First-principles data

Compound	Symmetry	Case	Theory	Conduction band minimum below the vacuum level [eV]
InBNAs	R3m	(11-20) surface, t_film = 6.9 Å	PBEsol	4.47
zinc-blende SiGe	F-43m	(110) surface, 7.9 Å film, hydrogen-capped	HSE06	3.08
yttrium niobate	P2/c	(001) surface, t_film = 5.3 Å	PBEsol	3.17
MgHg4Te5	I-4m2	(100) surface, 9.2 Å film	PBEsol	4.27